First-principles data

r²SCAN run on Cu4TiTe4 (P-43m) finished: bulk modulus = 61 GPa
r²SCAN run on trigonal HfZrN (No. 156) finished: bulk modulus = 163 GPa
r²SCAN run on tetragonal Sr₃Ta₂O₇ (No. 139) finished: bulk modulus = 164 GPa
PBEsol run on monoclinic PdBi (No. 14) finished: bulk modulus = 108 GPa
r2SCAN+U run on monoclinic Ba₂VO₄ (No. 14) finished: bulk modulus = 69 GPa
r²SCAN run on orthorhombic MgNi₂Sn₂ (No. 59) finished: bulk modulus = 102 GPa
r2SCAN+rVV10 run on Li3Pd4 (R-3) finished: bulk modulus = 100 GPa
r²SCAN run on tetragonal Co₄Ru₃ (No. 139) finished: bulk modulus = 207 GPa
r2SCAN+rVV10 run on Ba3Ag2 (I4/mmm) finished: bulk modulus = 20 GPa
r²SCAN run on tetragonal Co₅Al₄Si (No. 123) finished: bulk modulus = 201 GPa
r²SCAN run on orthorhombic HfZr₂Ir₃ (No. 71) finished: bulk modulus = 205 GPa
r²SCAN run on cubic Al₈SbP₇ (No. 216) finished: bulk modulus = 84 GPa
r²SCAN run on monoclinic NiIrB (No. 11) finished: bulk modulus = 266 GPa
r²SCAN run on tetragonal LaAgOTe (No. 129) finished: bulk modulus = 67 GPa
r2SCAN+rVV10 run on monoclinic Zr₂(AsO₄)₂(SO₄) (No. 7) finished: bulk modulus = 33 GPa
r²SCAN run on cubic Ti₃NiAl₂O (No. 227) finished: bulk modulus = 170 GPa